Calculated properties

Calculations on thermal atomic layer deposition of Mo5Si3 from MoBr4, followed by Si2Cl6 and then H2, on the Si-terminated Mo5Si3(110) surface (doses: 10 Pa for 2 s then 100 Pa for 10 s then 100 Pa for 10 s, with 5 s purges) with a mean-field microkinetic model on RPBE//rev-vdW-DF2 (worse than guessing on published processes) (remark: this model missed its lab check; growth from the precursor alone may be false; some by-products' volatility is assumed; self-limited growth, off the film's composition) yield a net Mo growth per cycle at 300 °C of 0.32 atoms/nm², a net Si growth per cycle at 300 °C of 0.00 atoms/nm², a net Mo growth per cycle at 400 °C of 0.30 atoms/nm² and a net Si growth per cycle at 400 °C of 0.00 atoms/nm².